Calculated properties

CuInSi2As4 (I-4) by a calculation of effective masses (r2SCAN on HSE06's structure, without spin-orbit coupling) → depth of the highest opposite-spin valence state below the valence band maximum 0.00 eV, mean m* of the heavier charge carrier (r²SCAN) 0.41 mₑ
ordered BaSe0.5S0.5 (R-3m) by a calculation of effective masses (r2SCAN on HSE06's structure, without spin-orbit coupling) → depth of the highest opposite-spin valence state below the valence band maximum 0.00 eV